Relaxed structures from a DFT study of randomly placed W atoms on Al sites in NiAl (Pm-3m); 6.1 per 100 lattice sites, or 12% of the Al sites

They can include metastable forms, forms that only their symmetry keeps from distorting, and reference structures, such as a clean host or a free molecule. Many lattices were held, and may come from another functional. Learned potentials proposed many of the starting structures, and made any amorphous part.

A periodic cell (93 Al, 106 Ni and 13 W atoms), relaxed in PBEsol with the lattice free:
212
Lattice="-0.0051 -11.397 5.7771 2.8973 -5.6996 -11.5586 14.5091 2.8573 2.8916" pbc="T T T"
Ni 2.913 -5.72 -11.512
W 4.351 -7.157 -10.098
Al 10.122 -4.293 -10.077
Ni 5.786 -8.6 -8.658
Ni 2.878 -5.721 -8.712
Ni 5.803 -5.734 -8.673
Ni 11.607 -5.73 -8.663
Ni 2.869 -8.537 -8.641
Ni 8.687 -5.74 -8.644
Al 4.283 -4.32 -7.26
Al 10.203 -4.306 -7.262
W 4.313 -12.837 -7.199
Al 7.263 -9.965 -7.176
Al 10.204 -9.941 -7.16
Al 4.342 -7.127 -7.202
Al 7.246 -7.125 -7.197
Al 10.157 -7.133 -7.209
Al 13.074 -7.122 -7.218
Al 7.247 -4.275 -7.224
Al 13.065 -4.301 -7.241
Al 15.932 -4.298 -7.218
Al 4.299 -9.93 -7.148
Ni 5.624 -2.879 -5.928
Ni 8.858 -2.878 -5.912
Ni 2.858 -14.27 -5.759
Ni 5.8 -14.23 -5.763
Ni 2.868 -11.388 -5.768
Ni 11.647 -11.41 -5.779
Ni 11.625 -8.509 -5.767
Ni 14.506 -8.533 -5.759
Ni 11.632 -5.709 -5.792
Ni 14.491 -5.707 -5.769
Ni 5.771 -5.645 -5.773
Ni 8.734 -5.644 -5.789
Ni 2.854 -2.865 -5.811
Ni 11.632 -2.873 -5.816
Ni 14.474 -2.871 -5.805
Ni 5.763 -11.418 -5.736
Ni 8.742 -11.44 -5.741
Ni 17.372 -8.555 -5.733
Ni 2.874 -8.509 -5.742
Ni 5.809 -8.497 -5.723
Ni 8.703 -8.495 -5.743
Ni 2.859 -5.716 -5.75
Al 13.06 -12.848 -4.353
Al 1.428 -4.269 -4.351
W 7.246 -4.112 -4.36
W 7.199 -1.62 -4.389
Al 10.173 -1.42 -4.377
Al 13.094 -1.443 -4.377
Al 4.352 -15.677 -4.331
Al 7.251 -15.698 -4.315
Al 4.298 -12.822 -4.322
W 7.238 -12.829 -4.316
Al 10.199 -12.834 -4.316
Al 7.251 -9.95 -4.333
Al 10.175 -9.957 -4.337
Al 13.072 -9.955 -4.341
Al 15.926 -9.973 -4.324
Al 4.331 -9.935 -4.319
Al 4.347 -7.087 -4.324
Al 10.168 -7.085 -4.335
Al 13.06 -7.103 -4.325
Al 15.933 -7.101 -4.308
Al 7.26 -7.031 -4.334
Al 4.306 -4.265 -4.339
Al 13.049 -4.269 -4.333
Al 15.934 -4.264 -4.322
Al 10.192 -4.242 -4.344
Al 15.935 -1.443 -4.337
Ni 2.846 -14.264 -2.897
Ni 8.707 -14.256 -2.899
Ni 11.637 -14.282 -2.902
Ni 14.488 -14.253 -2.888
Ni 5.778 -14.233 -2.895
Ni 2.864 -11.35 -2.895
Ni 5.765 -11.394 -2.915
Ni 8.709 -11.377 -2.896
Ni 11.646 -11.365 -2.878
Ni 14.499 -11.407 -2.89
Ni 2.893 -8.519 -2.9
Ni 5.798 -8.5 -2.902
Ni 8.727 -8.53 -2.901
Ni 11.616 -8.537 -2.897
Ni 14.503 -8.516 -2.891
Ni 2.857 -5.701 -2.893
Ni 11.621 -5.67 -2.895
Ni 14.479 -5.672 -2.876
Ni 5.79 -5.627 -2.899
Ni 8.758 -5.607 -2.917
Ni 2.862 -2.859 -2.902
Ni 14.495 -2.856 -2.875
Ni 11.633 -2.784 -2.894
Ni 5.644 -2.875 -2.789
Ni 8.852 -2.797 -2.813
Al 4.282 -12.793 -1.492
Al 7.239 -12.835 -1.454
Al 10.203 -12.807 -1.487
Al 13.052 -12.827 -1.461
Al 7.231 -9.96 -1.462
Al 4.352 -9.936 -1.455
W 10.181 -9.947 -1.452
Al 1.386 -7.139 -1.478
Al 4.353 -7.076 -1.455
Al 7.304 -7.093 -1.502
Al 10.167 -7.084 -1.46
Al 1.396 -4.266 -1.482
Al 7.312 -4.224 -1.49
Al 7.23 -1.444 -1.45
Al 13.073 -1.39 -1.454
W 15.926 -12.833 -1.447
Al 1.444 -9.939 -1.448
Al 13.083 -9.939 -1.45
Al 15.938 -9.94 -1.442
Al 13.045 -7.1 -1.444
Al 15.937 -7.089 -1.44
Al 4.302 -4.308 -1.409
Al 13.03 -4.254 -1.439
Al 15.928 -4.263 -1.436
Al 10.209 -4.222 -1.416
Al 1.461 -1.428 -1.44
Al 4.317 -1.447 -1.404
W 10.186 -1.234 -1.43
Ni 8.689 -11.424 -0.051
Ni 8.71 -8.542 -0.05
Ni 2.734 -5.703 -0.121
Ni 5.971 -5.673 -0.102
Ni 2.887 -11.358 -0.003
Ni 5.758 -11.449 -0.026
Ni 11.635 -11.36 -0.031
Ni 14.526 -11.388 -0.026
Ni 2.902 -8.485 -0.02
Ni 5.805 -8.46 -0.04
Ni 11.599 -8.529 -0.003
Ni 14.52 -8.493 -0.008
Ni 8.734 -5.669 -0.008
Ni 11.591 -5.69 0.019
Ni 14.471 -5.687 -0.006
Ni 2.848 -2.919 0.046
Ni 5.816 -2.922 0.015
Ni 14.477 -2.85 -0.022
Ni 8.727 -2.797 0.019
Ni 11.624 -2.78 0.015
Ni 2.932 -0.04 0.043
Ni 5.787 -0.046 0.029
Ni 14.53 0.014 -0.012
Ni 8.555 -0.03 0.114
Ni 11.77 0.017 0.128
Al 1.449 -12.828 1.426
Al 4.309 -12.844 1.419
Al 7.199 -9.995 1.386
Al 10.132 -9.998 1.433
W 1.46 -9.943 1.443
Al 4.368 -9.918 1.417
Al 13.1 -9.931 1.407
Al 15.947 -9.943 1.435
Al 7.275 -7.117 1.438
Al 10.139 -7.133 1.446
W 4.345 -6.942 1.444
Al 13.03 -4.266 1.443
Al 10.166 -4.247 1.447
Al 10.165 1.382 1.437
Al 1.442 -7.1 1.455
Al 13.042 -7.108 1.452
W 4.348 -4.436 1.451
Al 1.408 -4.314 1.473
Al 7.289 -4.273 1.456
Al 4.36 -1.505 1.47
Al 7.215 -1.473 1.489
Al 10.171 -1.406 1.45
Al 13.086 -1.442 1.478
Al 13.108 1.448 1.477
Ni 8.557 -11.478 2.749
Ni 11.74 -11.396 2.738
Ni 5.771 -11.471 2.856
Ni 2.907 -11.388 2.866
Ni 14.526 -11.39 2.864
Ni 8.694 -8.611 2.905
Ni 11.596 -8.594 2.876
Ni 2.926 -8.524 2.907
Ni 5.812 -8.492 2.886
Ni 14.524 -8.502 2.899
Ni 8.733 -5.693 2.909
Ni 11.577 -5.695 2.885
Ni 14.473 -5.689 2.901
Ni 5.804 -2.899 2.916
Ni 14.475 -2.858 2.889
Ni 8.739 -2.826 2.912
Ni 11.613 -2.841 2.908
Ni 11.623 -0.018 2.896
Ni 14.509 0.001 2.914
Ni 5.968 -5.668 3.011
Ni 2.767 -5.649 3.053
W 10.17 -10.143 4.329
Al 1.455 -9.983 4.339
Al 4.377 -9.991 4.339
Al 7.229 -10.03 4.315
Al 13.068 -9.981 4.311
Al 10.174 -7.189 4.334
Al 4.365 -7.094 4.339
Al 13.022 -7.132 4.326
Al 10.168 -4.264 4.348
Al 13.027 -4.268 4.34
W 7.311 -7.155 4.364
Al 13.052 -1.426 4.356
Ni 14.53 -8.529 5.744
Ni 8.707 -8.639 5.773
Ni 11.619 -8.608 5.771
Ni 5.816 -8.525 5.811
Ni 11.585 -5.703 5.769
Ni 14.479 -5.686 5.752
Al 13.042 -7.134 7.211

A periodic cell (93 Al, 106 Ni and 13 W atoms), relaxed in PBEsol with the lattice free:
212
Lattice="-2.8633 5.7919 -11.5221 2.8684 -11.5745 -5.7577 -14.3373 -2.8954 0.0056" pbc="T T T"
Al -12.88 -7.226 -15.858
Al -1.389 -4.371 -15.882
Al -10.072 -7.263 -15.79
Al -4.274 -7.239 -15.783
Al -7.216 -4.354 -15.824
Al -4.328 -4.357 -15.798
Al -7.201 -7.304 -15.733
Ni -11.519 -8.704 -14.363
Ni -14.291 -5.795 -14.416
Ni -11.495 -5.776 -14.385
Ni -8.643 -5.795 -14.359
Ni -2.81 -5.795 -14.394
Ni 0.04 -5.797 -14.401
Ni -5.851 -3.002 -14.363
Ni -2.733 -3.033 -14.41
Ni -14.315 -2.869 -14.438
Ni -11.47 -2.866 -14.398
Ni -8.643 -2.868 -14.374
Ni -8.61 -8.747 -14.31
Ni -5.766 -5.795 -14.35
W -4.277 -1.438 -13.131
Al -4.271 -7.22 -12.966
Al -1.404 -7.247 -12.958
Al -12.92 -4.312 -12.967
Al -10.069 -4.32 -12.952
Al -4.269 -4.342 -12.982
Al -12.904 -1.437 -12.969
W -10.049 -1.417 -12.952
Al -7.166 -1.427 -12.954
Al -1.416 -1.424 -13.003
Al -4.27 1.482 -12.972
Al -12.913 -10.159 -12.927
Al -10.074 -10.18 -12.919
W -12.905 -7.229 -12.938
Al -10.065 -7.247 -12.932
W -7.187 -7.238 -12.92
Al -1.378 -4.363 -12.948
Al -7.213 -4.345 -12.934
Al -15.727 -1.395 -12.942
W -7.2 1.504 -12.917
Ni -5.72 -5.764 -11.555
Ni -5.708 -2.886 -11.579
Ni -2.843 -2.886 -11.586
Ni -5.704 0.025 -11.565
Ni -2.851 0.016 -11.577
Ni -11.501 -8.704 -11.468
Ni -8.615 -8.713 -11.498
Ni -5.71 -8.672 -11.537
Ni -2.849 -8.664 -11.541
Ni 0.003 -8.708 -11.512
Ni -14.317 -5.763 -11.512
Ni -11.494 -5.77 -11.492
Ni -8.636 -5.772 -11.504
Ni -2.825 -5.771 -11.549
Ni 0.013 -5.801 -11.513
Ni -14.348 -2.884 -11.522
Ni -11.485 -2.864 -11.508
Ni -8.629 -2.869 -11.516
Ni -14.336 0.002 -11.501
Ni -11.509 0.005 -11.463
Ni -8.594 0.004 -11.489
Ni -14.332 2.866 -11.521
Ni -11.502 2.852 -11.477
Ni -5.703 2.904 -11.508
Ni -2.859 2.919 -11.514
Ni -8.619 2.903 -11.447
Al -4.276 -7.155 -10.152
Al -7.125 -10.143 -10.086
Al -4.296 -10.128 -10.1
Al -12.926 -7.239 -10.051
W -10.051 -7.242 -10.06
Al -7.161 -7.206 -10.092
Al -1.412 -7.218 -10.094
Al -12.924 -4.321 -10.058
Al -10.05 -4.315 -10.06
Al -7.154 -4.319 -10.089
Al -4.268 -4.316 -10.116
Al -1.414 -4.329 -10.084
Al -10.039 -1.455 -10.051
Al -7.127 -1.454 -10.078
Al -4.277 -1.441 -10.143
Al -1.441 -1.439 -10.1
Al -15.774 1.437 -10.072
Al -4.281 1.443 -10.083
Al -1.446 1.44 -10.084
Al -4.283 4.356 -10.09
Al -12.927 -10.17 -10.033
Al -10.033 -10.154 -10.043
Al -12.938 -1.46 -10.041
Al -12.937 1.431 -10.028
W -10.039 1.415 -10.033
Al -7.133 1.45 -10.046
Ni -2.901 -8.579 -8.752
Ni -5.638 -8.554 -8.72
Ni -8.616 -5.775 -8.654
Ni -5.691 -5.76 -8.668
Ni -2.838 -5.768 -8.659
Ni -5.694 -2.912 -8.669
Ni -2.853 -2.892 -8.669
Ni -2.857 -0.007 -8.66
Ni -11.465 -11.601 -8.608
Ni -8.527 -11.559 -8.622
Ni -11.493 -8.696 -8.628
Ni -8.53 -8.693 -8.635
Ni -0.097 -8.706 -8.592
Ni -11.468 -5.791 -8.633
Ni -0.019 -5.792 -8.608
Ni -14.37 -2.899 -8.622
Ni -11.489 -2.884 -8.626
Ni -8.589 -2.891 -8.64
Ni -0.016 -2.876 -8.629
Ni -14.39 -0.033 -8.609
Ni -11.488 -0.024 -8.61
Ni -8.579 -0.014 -8.616
Ni -5.692 -0.01 -8.638
Ni -8.606 2.858 -8.572
Ni -5.684 2.91 -8.621
Ni -2.86 2.88 -8.644
Al -10.011 -13.011 -7.192
Al -9.985 -10.134 -7.206
W -6.932 -10.128 -7.213
W -4.31 -10.142 -7.185
W -1.677 -10.109 -7.168
Al 1.393 -10.126 -7.189
Al -10.025 -7.256 -7.21
Al 1.409 -7.259 -7.181
Al -12.912 -7.233 -7.196
Al -7.133 -7.211 -7.225
Al -4.262 -7.201 -7.189
Al -4.265 -4.351 -7.224
Al -12.914 -4.332 -7.202
Al -10.043 -4.332 -7.218
Al -7.154 -4.349 -7.241
Al -1.42 -4.342 -7.198
Al -12.93 -1.463 -7.178
Al -10.041 -1.457 -7.203
Al -7.144 -1.471 -7.232
Al -4.282 -1.453 -7.245
Al -1.434 -1.439 -7.207
Al -10.03 1.403 -7.156
Al -7.134 1.438 -7.201
Al -4.284 1.441 -7.207
Al -1.444 1.436 -7.188
Al -1.453 -7.226 -7.136
Ni -11.445 -11.577 -5.783
Ni -8.523 -11.537 -5.804
Ni -0.066 -11.537 -5.768
Ni -11.468 -8.703 -5.784
Ni -8.52 -8.701 -5.813
Ni -11.462 -5.771 -5.798
Ni -8.607 -5.78 -5.802
Ni -5.734 -5.763 -5.792
Ni -11.481 -2.899 -5.784
Ni -8.618 -2.916 -5.819
Ni -5.699 -2.922 -5.824
Ni -2.853 -2.883 -5.795
Ni 0.003 -2.854 -5.77
Ni -8.586 -0.038 -5.778
Ni -5.721 -0.016 -5.792
Ni -2.87 -0.004 -5.762
Ni -0.077 -8.727 -5.717
Ni -5.695 -8.554 -5.688
Ni -2.828 -5.768 -5.712
Ni 0.005 -5.773 -5.715
Ni -14.335 -2.897 -5.733
Ni -14.356 -0.049 -5.712
Ni -11.478 -0.034 -5.74
Ni -5.708 -11.695 -5.648
Ni -2.945 -11.68 -5.621
Ni -2.907 -8.586 -5.588
Al -10.018 -10.119 -4.351
Al -12.857 -7.187 -4.368
Al -10.023 -7.242 -4.379
Al -10.046 -4.34 -4.365
Al -7.178 -4.334 -4.371
Al -4.319 -4.302 -4.35
Al -10.046 -1.481 -4.362
Al -7.164 -1.525 -4.41
W -4.289 -1.46 -4.365
Al -7.161 -10.122 -4.323
Al -7.182 -7.199 -4.325
Al 1.447 -7.247 -4.327
Al -4.299 -7.15 -4.251
Al -12.899 -4.328 -4.332
Al -1.415 -4.301 -4.313
Al -12.897 -1.451 -4.298
Al -1.432 -1.429 -4.299
Al -4.327 1.448 -4.328
Al -1.457 1.433 -4.284
W -1.405 -7.207 -4.124
Ni -8.56 -0.121 -2.987
Ni -5.793 -0.097 -2.997
Ni -11.439 -5.77 -2.902
Ni -8.613 -5.758 -2.93
Ni -5.761 -5.738 -2.871
Ni -2.976 -5.612 -2.863
Ni 0.152 -5.616 -2.897
Ni -14.312 -2.891 -2.86
Ni -11.456 -2.91 -2.878
Ni -8.634 -2.917 -2.918
Ni -5.732 -2.884 -2.883
Ni -2.897 -2.854 -2.856
Ni 0.029 -2.853 -2.893
Ni -2.974 0.022 -2.833
Al -12.899 -4.342 -1.435
W -10.043 -4.348 -1.44
Al -7.195 -4.331 -1.424
Al -10.023 -1.465 -1.441
Al -7.189 -1.472 -1.429
Al -4.343 -1.427 -1.405
Al -1.429 -1.417 -1.43
Ni -14.307 -2.887 -0.018

A periodic cell (93 Al, 106 Ni and 13 W atoms), relaxed in PBEsol with the lattice free:
212
Lattice="-0.0056 -5.6932 11.7068 -8.5951 8.5357 5.8554 -11.4782 -8.5537 -2.9282" pbc="T T T"
Al -12.887 -7.122 -1.529
Al -10.018 -7.118 -1.459
Ni -11.463 -8.577 -0.152
Ni -14.341 -5.666 -0.162
Ni -11.518 -5.706 0.004
Ni -8.642 -5.721 0.077
Ni -8.632 -2.865 0.091
Ni -5.969 -3.015 0.233
Al -4.379 -1.49 1.368
Al -1.37 -1.463 1.397
W -13.044 -7.255 1.45
Al -10.148 -7.163 1.487
Al -15.726 -4.352 1.48
Al -12.939 -4.328 1.485
Al -10.094 -4.276 1.517
Al -4.312 -4.29 1.479
Al -12.896 -1.42 1.469
Al -10.056 -1.382 1.497
Al -7.244 -1.396 1.509
Al -7.289 -4.32 1.613
Ni -2.881 -0.056 2.607
Ni -2.846 -2.849 2.768
Ni -5.743 0.016 2.825
Ni -8.664 -8.547 2.94
Ni -14.336 -2.863 2.95
Ni -5.742 -2.824 2.943
Ni -17.146 0.017 2.935
Ni -14.319 0.032 2.929
Ni -11.481 0.045 2.94
Ni -5.688 2.836 2.92
Ni -11.522 -5.711 2.95
Ni -8.688 -5.722 2.976
Ni -5.762 -5.692 2.974
Ni -17.15 -2.89 2.953
Ni -11.498 -2.83 2.95
Ni -8.662 -2.803 2.998
Ni -8.623 0.039 2.977
Ni -8.583 2.878 2.959
Ni -11.493 -8.542 3.093
Ni -14.331 -5.689 3.098
Al -10.056 -10.003 4.393
Al -10.063 -7.106 4.426
Al -7.206 -7.12 4.378
Al -12.901 -4.242 4.431
Al -10.079 -4.25 4.402
Al -7.191 -4.241 4.404
Al -4.262 -4.199 4.372
Al -18.581 -1.463 4.388
Al -15.749 -1.42 4.421
Al -12.91 -1.394 4.402
Al -10.066 -1.376 4.413
Al -7.114 -1.38 4.406
W -4.153 -1.299 4.385
W -1.542 -1.304 4.39
W -4.158 1.307 4.404
W -15.754 1.445 4.416
Al -10.038 1.445 4.414
Al -7.083 1.409 4.408
Al -12.934 1.51 4.4
Al -9.988 4.228 4.439
Al -7.078 4.224 4.429
W -13.067 4.408 4.423
Al -12.884 -10.021 4.481
Al -12.876 -7.082 4.485
Al -15.765 -4.253 4.451
Ni -8.632 -8.544 5.805
Ni -8.643 -5.67 5.814
Ni -5.732 -5.677 5.797
Ni -8.647 -2.82 5.83
Ni -5.673 -2.822 5.84
Ni -11.452 -11.461 5.858
Ni -14.334 -8.533 5.899
Ni -11.447 -8.543 5.886
Ni -14.321 -5.664 5.918
Ni -11.467 -5.664 5.896
Ni -17.208 -2.854 5.907
Ni -14.322 -2.83 5.885
Ni -11.485 -2.831 5.868
Ni -0.043 -2.846 5.872
Ni -17.212 -0.001 5.892
Ni -14.341 0.029 5.881
Ni -11.496 0.035 5.873
Ni -8.591 0.018 5.868
Ni -8.539 2.818 5.881
Ni -5.676 2.816 5.903
Ni -11.489 2.875 5.855
Ni -11.378 5.636 5.863
Ni -8.505 5.649 5.856
Ni -2.829 -2.871 6.019
Ni -5.73 0.016 5.994
Ni -14.415 2.847 5.989
Ni -2.83 0.019 6.181
Al -7.215 -7.103 7.235
Al -12.891 -9.981 7.308
Al -10.036 -9.996 7.281
Al -4.318 -7.188 7.311
Al -15.766 -7.121 7.32
Al -12.883 -7.112 7.332
Al -10.026 -7.104 7.304
Al -1.42 -4.396 7.338
Al -15.773 -4.264 7.335
Al -12.895 -4.259 7.341
Al -10.028 -4.258 7.313
W -4.284 -4.323 7.307
Al -7.194 -4.241 7.253
Al -18.725 -1.423 7.337
Al -15.791 -1.426 7.337
Al -12.912 -1.415 7.323
Al -10.047 -1.405 7.304
Al -7.176 -1.438 7.312
Al -12.918 1.432 7.344
Al -10.037 1.425 7.314
Al -9.983 4.237 7.3
Al -7.121 4.261 7.344
Al -4.307 -1.45 7.381
Al -15.816 1.397 7.375
Al -7.157 1.435 7.351
Al -4.308 1.458 7.407
Ni -5.918 -8.674 8.518
Ni -5.809 -5.67 8.635
Ni -11.462 -11.407 8.746
Ni -14.324 -8.554 8.737
Ni -11.433 -8.54 8.749
Ni -8.603 -8.55 8.702
Ni -8.616 -2.849 8.744
Ni -8.603 -11.45 8.753
Ni -2.906 -5.813 8.825
Ni -17.203 -5.725 8.762
Ni -14.326 -5.701 8.764
Ni -11.438 -5.69 8.776
Ni -8.579 -5.71 8.767
Ni -17.229 -2.861 8.771
Ni -14.343 -2.857 8.772
Ni -5.728 -2.892 8.771
Ni -2.874 -2.913 8.824
Ni -11.464 -2.847 8.754
Ni -14.365 -0.018 8.801
Ni -11.489 -0.004 8.762
Ni -8.596 -0.006 8.751
Ni -5.731 0 8.803
Ni -11.452 2.865 8.764
Ni -8.601 2.858 8.776
Ni -5.723 2.874 8.834
Ni -8.596 5.7 8.766
Al -10.034 -9.963 10.247
Al -7.25 -9.993 10.241
W -12.891 -9.938 10.224
Al -15.758 -7.153 10.21
Al -12.873 -7.115 10.233
Al -9.983 -7.13 10.247
Al -18.669 -4.341 10.198
Al -15.761 -4.304 10.202
Al -12.883 -4.291 10.223
Al -10.029 -4.268 10.23
Al -7.186 -4.305 10.222
Al -4.342 -4.345 10.241
Al -1.43 -4.321 10.247
Al -12.934 -1.459 10.189
Al -7.145 -1.464 10.182
Al -15.796 -1.446 10.205
Al -10.036 -1.425 10.197
Al -4.301 -1.441 10.231
Al -12.938 1.433 10.195
Al -10.038 1.409 10.197
Al -7.136 1.445 10.194
Al -10.051 4.325 10.236
W -7.061 -7.208 10.261
W -4.502 -7.233 10.257
Al -7.186 4.285 10.256
Ni -11.574 -0.024 11.539
Ni -8.484 -0.009 11.526
Ni -17.185 -5.735 11.64
Ni -17.233 -2.933 11.614
Ni -14.333 -2.886 11.646
Ni -8.602 2.777 11.646
Ni -14.331 -8.552 11.718
Ni -11.472 -8.549 11.731
Ni -14.32 -5.718 11.667
Ni -11.451 -5.677 11.705
Ni -8.609 -5.689 11.702
Ni -2.908 -5.746 11.676
Ni -11.46 -2.805 11.665
Ni -8.603 -2.8 11.663
Ni -5.763 -2.846 11.679
Ni -2.859 -2.829 11.659
Ni -14.367 -0.041 11.66
Ni -5.737 -0.015 11.657
Ni -11.483 2.772 11.657
Ni -5.822 -5.607 11.802
Al -15.846 -1.503 13.034
W -18.605 -4.324 13.142
Al -15.752 -4.313 13.111
Al -12.886 -4.261 13.14
Al -4.322 -4.232 13.119
Al -12.875 -1.425 13.137
Al -4.314 -1.399 13.12
W -10.005 -1.281 13.139
W -10.024 1.25 13.132
Al -15.744 -7.144 13.173
Al -10.044 -4.2 13.179
Al -7.223 -4.219 13.187
Al -7.163 -1.412 13.167
Al -7.171 1.372 13.151
Ni -14.382 -2.842 14.523
Ni -20.007 -5.713 14.62
Ni -5.695 -0.018 14.635
Ni -11.47 -2.758 14.671
Ni -8.553 2.761 14.663
Ni -11.409 -0.049 14.787
Ni -8.494 -0.033 14.788
Al -10.005 1.395 16.135
Al -7.081 1.401 16.128
